Simulation summary

According to DFT (r2SCAN), tetragonal Ca₄Ga₂N (I4₁/amd) has a bulk modulus of 49 GPa.

According to DFT (r2SCAN), a (110) slab of tetragonal Fe₁₃Co₃ (P4/mmm) has a surface energy of 2.62 J/m2.

At the DFT (r2SCAN) level, monoclinic Zr₂CoGe₂ (C2/m) shows a largest atomic moment of 1.09 μB, a magnetisation of 0.00 T, a size of the spin polarisation at Fermi level of 0.00 % and a lead of parallel spins over the best other order of -17 meV per magnetic atom.

At the DFT (r2SCAN) level, cubic Nb₃Be₃C (Fd3̄m) shows a bulk modulus of 147 GPa.

According to hybrid DFT (HSE06), orthorhombic Ga₃O₃N (Ima2) has a calculated least direct gap of 2.56 eV and a calculated band gap with spin-orbit coupling of 2.56 eV.

At the DFT (r2SCAN) level, orthorhombic TiTaB₃ (Cmcm) shows a volume of 9.6 Å³/atom.

According to DFT (r2SCAN), S at infinite dilution in hexagonal Zr₂GaN (P6₃/mmc) has a heat of solution of S on N's site of -1.68 eV, a heat of solution of S on N's site at saturation of 1.46 eV and a change of volume by one atom of S on N's site of 11.6 Å³.

According to DFT (r2SCAN), hexagonal GaTi₃N₂ (P6₃/mmc) has a magnetic moment of 0.00 μB/atom.

According to DFT (r2SCAN), lithium niobite (LiNbO₂) has a static permittivity behind the polarons of 14.8 and a mean energy of the longitudinal polar phonons of 64 meV.

At the DFT (r2SCAN) level, a (112) slab of orthorhombic YCo₂GeC (Cmcm) shows a work function of 4.04 eV.

At the DFT (r2SCAN) level, a (12̄0) slab of trigonal Sr₂₄Hf₅WO₃₆ (P3̄) shows a surface energy of 0.85 J/m2.

At the hybrid DFT (HSE06) level, Bi2SeS2 (R-3m) shows a calculated least direct gap of 1.35 eV.